When RbNaCeS3 in P2_1/m is calculated with r2SCAN+rVV10, the formation enthalpy is -1.7 eV per atom. We ran r2SCAN+rVV10 on Sr4P3 in I-43d and found that its formation enthalpy is -1.2 eV per atom.